Calculations on the complex formed by substitutional Si and interstitial F (Si_{Ge}–F_{i}) in Ge (at the measured lattice, charge +1, C1 symmetry, local vibrational mode: the 3rd highest of 4, an asymmetric Ge-Si-Ge stretch) with DFT-r2SCAN yield a harmonic wavenumber ν̃ of 412 cm-1, a harmonic vibrational frequency (64-site supercell, single k-point) of 407 cm-1 and an ω_harm (defect ²⁸Si → ³⁰Si) of 401 cm-1.